Simulation summary

| formula | space group | case | method | work function [eV] |
|---|---|---|---|---|
| (110)-oriented CoPd$_{2}$Ni surface | Pmm2, orthorhombic | 8.5 Å film | RPBE | 4.80 |